compound, case, functional, remark, result
antiparallel bilayer of GaSe-type AlSe on GaSe with its upper layer shifted 7/12 of the cell's long diagonal from AbbA AccA stacking, "sites lettered from the bottom, anions in capitals, strained to a common lattice, AbbA BaaB is at 1/3", r2SCAN+rVV10, not checked against measurements, ΔE w.r.t. AbbA BaaB stacking 9.33 meV per unit cell; distance from the top atomic plane of the lower layer to the bottom atomic plane of the upper layer 3.402 Å; electrostatic potential of the top vacuum region relative to the bottom one 38.9 mV
bilayer of GaSe-type GaInTe2 (Te-In-Ga-Te from the bottom) on GaSe-type GaInTe2 (Te-Ga-In-Te from the bottom) in AbbA AccA stacking, "sites lettered from the bottom, anions in capitals", HSE06-D3(BJ) on r2SCAN+rVV10 geometries, "not checked against measurements; sensitive to the layer spacing, which this method didn't relax", ΔE w.r.t. AbbA BaaB stacking 154.11 meV per unit cell
bilayer of GaSe-type Ga2SSe (Se-Ga-Ga-S from the bottom) on GaS in AbbA AccA stacking, "sites lettered from the bottom, anions in capitals, strained to a common lattice", optB86b-vdW, not checked against measurements; sensitive to the choice of valence shells, ΔE w.r.t. AbbA BaaB stacking 62.33 meV per unit cell; distance from the top atomic plane of the lower layer to the bottom atomic plane of the upper layer 3.789 Å
bilayer of GaSe-type Ga2SSe (S-Ga-Ga-Se from the bottom) on GaSe with its upper layer shifted 7/12 of the cell's long diagonal from AbbA AccA stacking, "sites lettered from the bottom, anions in capitals, strained to a common lattice, AbbA BaaB is at 1/3", r2SCAN+rVV10, not checked against measurements, ΔE w.r.t. AbbA BaaB stacking 9.39 meV per unit cell; distance from the top atomic plane of the lower layer to the bottom atomic plane of the upper layer 3.292 Å; electrostatic potential of the top vacuum region relative to the bottom one 213.5 mV